Computed values

crystal, symmetry, functional, result
CuMgGe2O6, "C2/c, no. 15", r2SCAN+U, abs(C_Q) for Mg 13.3 MHz; highest pure quadrupole resonance frequency of magnesium 3.99 MHz; EFG V_zz (Ge) -10.0 ×10²¹ V/m²; EFG asymmetry parameter η at the Ge site 0.53; abs(C_Q) for Ge 47.5 MHz; highest pure quadrupole resonance frequency of germanium 7.73 MHz
C4H8CdCl2N8, P21/c, r2SCAN+rVV10, single-crystal elastic constant C11 29.0 GPa; single-crystal elastic constant C12 13.0 GPa; single-crystal elastic constant C13 19.6 GPa; single-crystal elastic constant C22 33.3 GPa; single-crystal elastic constant C23 16.9 GPa; single-crystal elastic constant C33 54.5 GPa
La4N2S3, "Pnnm, no. 58", r²SCAN, m_h* along a 0.89 m_0; c-axis hole effective mass 0.89 m_0
BiIrBr6, "C2, no. 5", r2SCAN+rVV10, hole DOS effective mass 3.5 m_0; VB effective density of states at 300 K 1.7e+20 cm^-3; energy separation between the two highest valence bands 0.34 eV
Na2CrPa2Se6, "P-1, no. 2", r2SCAN+rVV10, m_e* 7.90 m_0
Ca6Zn5Sn, "Immm, no. 71", r²SCAN, imaginary part of the dielectric constant due to interband transitions at 3 eV 6.5; imaginary part of the dielectric constant due to interband transitions at 5 eV 4.0
SrAuIn4, "Pmma, no. 51", r²SCAN, CIELAB lightness 87; a* value -1; CIELAB b* -2; CIELAB chroma C* 2
C15H14O3, Pc, HSE, calculated lowest direct bandgap 3.05 eV; calculated band gap including spin-orbit coupling 3.03 eV